Simulation summary

With r2SCAN, we obtain for In5Al2GaP3Sb5 (space group Pm, #6) an energy of mixing ΔE_mix (reference states: In5Ga3P3Sb5 and In5Al3P3Sb5, both in space group Pm) of 1.691 meV atom⁻¹.